Simulation summary

1. reaction Zn(C2H5)2* → Zn(C2H5)* + C2H5* on Ir(111) precovered with 1.9 hfac per nm², 1.61 nm² cell, hfac: hexafluoroacetylacetonate: rev-vdW-DF2 (remark: this method missed its lab check on clean surfaces' barriers; the clean surface's cell may differ in width; further bonds break past the saddle) transition-state destabilization relative to the clean surface, both energies referenced to the gas (positive = less stable) 0.04 eV
2. reaction Rh(EtCp)(chd)* + O* → Rh(cyclo[C(CHCH3)CHCHCHCH])(chd)* + OH* on Rh(111) precovered with 7.6 O per nm², 1.57 nm² cell, chd: 1,3-cyclohexadiene: rev-vdW-DF2 (remark: this method missed its lab check on clean surfaces' barriers; the layer has a lower arrangement that the search missed; the layer rearranges into a lower form than its reference; the search may have missed a lower arrangement of the layer; it binds differently on the clean surface; the clean surface's cell may differ in width) transition-state destabilization relative to the clean surface, both energies referenced to the gas (positive = less stable) 0.96 eV
3. reaction Ru(cymene)(chd)* → Ru(cyclo[CH2CHCHCHCHCH])(cymene)* + H* on Ru(10-15) precovered with 5.9 CO per nm², 1.69 nm² cell, chd: 1,3-cyclohexadiene, cymene: p-cymene: rev-vdW-DF2 (remark: this method missed its lab check on clean surfaces' barriers; the barrier may be too high, as the path starts above the reactants' lowest state) transition-state destabilization relative to the clean surface, both energies referenced to the gas (positive = less stable) 1.70 eV
4. WOF4(a) → WOF3(a) + F(a) on Si-terminated t-WSi2(112) predosed to a coverage of 7.2 H atoms/nm², 1.24 nm² cell: rev-vdW-DF2 (remark: this method missed its lab check on clean surfaces' barriers; the barrier may be too high, as the path starts above the reactants' lowest state; the layer rearranges into a higher form than its reference, and a lower one may exist; it binds differently on the clean surface; the clean surface's value is doubtful) transition-state destabilization relative to the clean surface, both energies referenced to the gas (positive = less stable) 0.70 eV
5. reaction Mo(CH2CHCH2)Cp(CO)2* → Mo(cyclo[CCHCHCHCH])(CH2CHCH2)(CO)2* + H* on Mo(110) precovered with 9.1 CO per nm², 1.75 nm² cell: RPBE//rev-vdW-DF2 (remark: the barrier may be far too high, as the path may not begin at the reactant's lowest pose) transition-state destabilization relative to the clean surface, both energies referenced to the gas (positive = less stable) 4.95 eV
6. MoI4* + H* → MoI3* + HI* on Si-terminated Mo3Si(110) with a H precoverage of 14.8 per nm², 1.35 nm² cell: r²SCAN+rVV10//rev-vdW-DF2 (remark: the same calculation in rev-vdW-DF2 missed its lab check on clean surfaces' barriers; the barrier may be far too high, as the path may not begin at the reactant's lowest pose; the layer rearranges into a higher form than its reference, and a lower one may exist; only an estimate, as no saddle converged) transition-state destabilization relative to the clean surface, both energies referenced to the gas (positive = less stable) 1.32 eV
7. step SiH2I2* → SiH2I* + I* on I-precovered CoSi(100) (Co/Si termination, 5.1 I nm⁻²), 1.17 nm² cell: rev-vdW-DF2 (remark: this method missed its lab check on clean surfaces' barriers; the layer rearranges into a higher form than its reference, and a lower one may exist; the search may have missed a lower arrangement of the layer; only an estimate, as no saddle converged; it binds differently on the clean surface) transition-state destabilization relative to the clean surface, both energies referenced to the gas (positive = less stable) 3.23 eV
8. the reaction Al(CH3)2Cl* → Al(CH3)Cl* + CH3* on Al/Ni-terminated NiAl(110) precovered with 3.7 (Cp) per nm², 1.64 nm² cell: r²SCAN+rVV10//rev-vdW-DF2 (remark: the same calculation in rev-vdW-DF2 missed its lab check on clean surfaces' barriers; it binds differently on the clean surface; the clean surface's cell may differ in width) transition-state destabilization relative to the clean surface, both energies referenced to the gas (positive = less stable) 1.30 eV
9. Ti(C6H6)2* → Ti(C6H6)* + C6H6* on C54-TiSi2(111) (Si-terminated) with 8.8 Cl/nm² preadsorbed, 1.82 nm² cell: rev-vdW-DF2 (remark: this method missed its lab check on clean surfaces' barriers; the layer has a lower arrangement that the search missed; the barrier may be far too high, as the path may not begin at the reactant's lowest pose; the surface itself rearranges; the layer rearranges into a higher form than its reference, and a lower one may exist; may include a further rebuilding of the surface; DFT didn't follow the whole path; it binds differently on the clean surface; the clean surface's value is doubtful) transition-state destabilization relative to the clean surface, both energies referenced to the gas (positive = less stable) -0.63 eV
10. the reaction Ni(iPr-dad)2* → Ni(iPr-dad)* + iPr-dad* on Ni/Si-terminated NiSi(111) precovered with 3.9 Cl per nm², 1.54 nm² cell, iPr-dad: 1,4-diisopropyl-1,4-diazabutadiene: RPBE//rev-vdW-DF2 (remark: the search may have missed a lower arrangement of the layer; the clean surface's value is doubtful; it binds differently on the clean surface) transition-state destabilization relative to the clean surface, both energies referenced to the gas (positive = less stable) 0.72 eV